Simulation summary

1. phosphorus at the Σ5 (001) twist grain boundary in face-centered cubic iridium, substituting on the most compressed Ir site, one solute atom per 0.74 nm²: r2SCAN (remark: this method missed its lab check) impurity segregation energy with respect to the substitutional position in bulk Ir (negative = attractive) -0.26 eV